First-principles data

Formula & Symmetry & Method & Phonon-limited electron mean free path at 300 K [nm] & Phonon-limited electrical resistivity at 300 K [uOhm cm] \\
\hline
Co$_{6}$Fe$_{5}$Mn & Immm & phonons alone in PBEsol, with the spins held in order, at 300 K & 52.5 & 3.42 \\